Calculated properties

## ordered Sn$_{0.5}$Ge$_{0.5}$S$_2$ (space group Pc)
TASK results
remark: doubtful
harmonic mean of the directional hole effective masses: 1.020 m_e

## Rb$_4$IrO$_4$ (space group C2/m)
HSE06 results
remark: doubtful
harmonic mean of the directional hole effective masses: 7.487 m_e

## ordered Mg$_{0.25}$Cd$_{0.75}$Se$_{0.25}$Te$_{0.75}$ (space group Pmm2)
PBEsol results
harmonic mean of the directional hole effective masses: 0.205 m_e
modulus of rigidity (Hill average): 13.89 GPa
Young's modulus (Voigt–Reuss–Hill average): 37.56 GPa
polycrystalline Poisson's ratio ν (Hill average): 0.352
longitudinal wave velocity of the polycrystalline aggregate: 3.382 km/s

## BaYTe2F (space group P4/mmm)
rMGGAC results
harmonic mean of the directional hole effective masses: 0.441 m_e

## VSi$_2$I$_6$ (space group C2/m)
r²SCAN+rVV10 results
harmonic mean of the directional hole effective masses: 1.330 m_e
largest atomic spin magnetic moment: 2.772 μ_B

## SrCdC$_2$N$_4$ (space group R$\bar{3}$m), 1 + 1 superlattice
MGGAC results
remark: doubtful
harmonic mean of the directional hole effective masses: 0.973 m_e

## YRhTe (space group F$\bar{4}$3m)
SCAN+rVV10 results
harmonic mean of the directional hole effective masses: 0.130 m_e

## K4InI4Br (space group Cm)
PBEsol results
harmonic mean of the directional hole effective masses: 0.618 m_e
modulus of rigidity (Hill average): 6.29 GPa
Young's modulus (Voigt–Reuss–Hill average): 16.37 GPa
maximum phonon frequency at Γ (simulation cell): 118.3 cm-1
mixing energy relative to K$_4$InBr$_5$ and K$_4$InI$_5$ in the I4/m structure: 4.404 meV atom⁻¹
polycrystalline Poisson's ratio ν (Hill average): 0.301

## MgTlSbCl6 (space group P312)
LDA results
harmonic mean of the directional hole effective masses: 2.729 m_e

## HfSnGe$_2$O$_8$ (space group I$\bar{4}$)
BEEF-vdW results
remark: doubtful
harmonic mean of the directional hole effective masses: 1.219 m_e

## ordered Mg$_{0.25}$Hg$_{0.75}$S (space group P$\bar{4}$m2)
GLLB-SC results
harmonic mean of the directional hole effective masses: 0.275 m_e

## Sr$_2$MgBN$_3$ (space group P4/mmm)
LDA results
harmonic mean of the directional hole effective masses: 0.903 m_e

## ordered KSbS$_{0.5}$TeSe$_{0.5}$ (space group P1)
r2SCAN results
harmonic mean of the directional hole effective masses: 1.112 m_e

## KRhSe2 (space group R3m)
rev-vdW-DF2 results
harmonic mean of the directional hole effective masses: 1.333 m_e

## ordered Cd$_{0.5}$Hg$_{0.25}$Zn$_{0.25}$S$_{0.75}$Se$_{0.25}$ (space group Pm)
LDA results
harmonic mean of the directional hole effective masses: 0.182 m_e

## SrLaAsS (space group R3m)
LDA results
harmonic mean of the directional hole effective masses: 0.535 m_e